DFT results

DFT (PBEsol) run on TiCdK2O4 (I-4) finished: shear modulus (Hill average) = 12.53 GPa, Young's modulus (Hill average) = 34.31 GPa, elastic constant C11 = 98.63 GPa, elastic constant C12 = 36.03 GPa, elastic constant C13 = 46.38 GPa